According to PBEsol+U, Cu3Ag3O2 (space group P1) (remark: doubtful: it includes the strain energy of another functional's geometry) has an enthalpy of mixing ΔH_mix from the P-31m end members Ag3O and Cu3O of 18.17 meV/atom.